Computed values

At the DFT (PBEsol) level, the (100) surface of DyRh2Si2 (I4/mmm) (4.0 Å film) shows a max. atomic spin moment ms of 4.594 μB. According to r2SCAN+D3(BJ), NbPtS3Se (Pm) has a bulk modulus B0 of 45 GPa. At the HSE06 hybrid DFT level, a Zr_Ag center (5-fold site) in Ag6SiSO8 (I4_1/amd) (1 of 12 replaced) (remark: doubtful: it includes the strain energy of another functional's geometry) shows an energy of substitution of -4.46 eV. At the DFT-LDA level, a Vac_Sc⁰ center (next to 12 Al, 1 La and 3 Sc) in LaSc3Al8 (P3m1) (36-atom supercell, elemental reference states) (remark: doubtful: it includes the strain energy of another functional's geometry) shows a formation energy E_f of 2.79 eV.